Computed values

aqueous cleavage of the Ga-O bond of Ga(OH)2(H2O)-OSn(OH)3 (a cluster model of an oxide of In, Ga, Zn or Sn, such as IGZO or ITO) by F⁻, 3 extra explicit H2O, [etchant] = 1 M, incoming ligand coordinates to the metal first
functional: ωB97M-V/SMD//B3LYP-D4
remark: this method missed its lab check; the change with temperature is unreliable; the metal has fewer neighbors than in many solids, so may react far more easily than its film; the metal may hold too few waters; ωB97M-V's barriers on metals are below measured ones; forms with a further bridge, which can be much lower, were left out
Gibbs energy barrier at 80 °C (largest rise from the reactants or any minimum reached first): 22.1 kJ/mol
log10 of the Eyring rate per bond in s⁻¹ (80 °C, 1 mol/L of etchant): 9.6

(100) surface of copper carrying 3.9 Cl per nm² on the terrace, etch step *CuCl + *Cl → CuCl2(g) (the Cu is an adatom, and takes Cl from the terrace), in-plane supercell area: 1.01 nm2
functional: RPBE//r²SCAN+rVV10
remark: not checked against measurements; the open-shell product is less sure
reaction energy (to the separated products): 1.84 eV
desorption energy of the gaseous product: 2.12 eV

amorphous InGaZnO4 cooled from the melt at 3 K/ps, O atom (bonded to 2 In and 1 Ga at 1.86 to 2.17 Å), sample 8, generated by quenching, no defect introduced
functional: LAK on r²SCAN geometries
remark: such values missed their lab check; a learned potential made the glass
quadrupole coupling C_Q of ¹⁷O: 5.08 MHz

bare W(110), MoCl5 adsorbed on a full inhibitor layer of CF3COOH (bound by CF3COOH → C2OF3* + O* + ½ H2; 3.4 per nm²), less one molecule per cell,, 1.48 nm² cell
functional: transition-state theory on optB88-vdW//r²SCAN+rVV10
remark: not checked against measurements; with estimated vibrations
Arrhenius activation energy of molecular desorption (400 °C): 2.12 eV
log10 of the rate constant of molecular desorption in s⁻¹ (250 °C): -1.8
log10 of the rate constant of molecular desorption in s⁻¹ (400 °C): 2.8
log10 of the rate constant of molecular desorption in s⁻¹ (550 °C): 5.7

amorphous phase of In-Ga-Zn-O with 10:1:1 cation stoichiometry, Zn atom (bonded to 3 O; to 4 O without the defect; 3.50 Å from the defect) at interstitial H (charge -1; as H on metal; nearest metals In at 1.8 Å, In at 2.0 Å, Ga at 3.2 Å, In at 3.3 Å and Zn at 3.5 Å)
functional: LAK on r²SCAN geometries
remark: such values missed their lab check; a learned potential made the glass; usually not the lowest form at this charge
quadrupole coupling C_Q of ⁶⁷Zn: 44.3 MHz

gaseous InHI2, name: hydridodiiodoindium
functional: r²SCAN-D4//ωB97X-D3(BJ)
remark: not checked against measurements
vertical ionization energy: 9.08 eV
adiabatic ionization energy: 8.95 eV
adiabatic electron affinity: 1.95 eV

gas-phase ion-pair formation e⁻ + MeSO3H → CH3SO2⁺ + OH⁻ + e⁻, parent molecule: methanesulfonic acid
functional: CCSD(T)//ωB97X-D3(BJ)
remark: not checked against measurements
thermochemical threshold energy at 0 K: 10.73 eV

gas-phase ion-pair formation e⁻ + HfEtCl → HfEt⁺ (rearranged) + Cl⁻ + e⁻
functional: r²SCAN-D4//ωB97X-D3(BJ)
remark: not checked against measurements; the spin-orbit correction may lower a closed shell slightly too much
thermochemical threshold energy at 0 K: 7.94 eV

the aqueous cleavage of the Ga-O bond of Ga(OH)2(H2O)-OSn(OH)3 (a cluster model of an oxide of In, Ga, Zn or Sn, such as IGZO or ITO) by HF, 3 further explicit waters, etchant at 1 mol/L, a path on which the metal first binds the new group
functional: ωB97M-V/C-PCM//B3LYP-D4
remark: this method missed its lab check; the change with temperature is unreliable; the metal has fewer neighbors than in many solids, so may react far more easily than its film; the metal may hold too few waters; ωB97M-V's barriers on metals are below measured ones; forms with a further bridge, which can be much lower, were left out
log10 of the Eyring rate per bond in s⁻¹ (80 °C, 1 mol/L of etchant): 6.2

native oxide of tungsten, modeled as amorphous WO3 with 4.1 OH per nm², aniline adsorbed, 1.46 nm² periodic slab model
functional: r²SCAN+rVV10
remark: one patch of a glass that a learned potential made
change in the cell's dipole moment on adsorption (positive if its positive end points outward): 0.50 e Å
zero-point correction to the adsorption energy: 0.04 eV
harmonic entropy of adsorption (250 °C, 1 bar): -183 J/(mol K)

Cd in P63/mmc, slip by 1/3[-12-10] on (10-11)
functional: DFT (r2SCAN)
remark: not checked against measurements
unstable stacking fault energy (also relaxed sideways): 276 mJ/m²
fraction of the slip at the energy's maximum (also relaxed sideways): 0.5

Mo(CH3C(O)CHC(CH2)O)/Mo(321)
functional: optB88-vdW//rev-vdW-DF2
remark: the same calculation in rev-vdW-DF2 missed its lab check
formation energy (against Mo(s), CH4(g), H2O(g) and H2(g)): 2.55 eV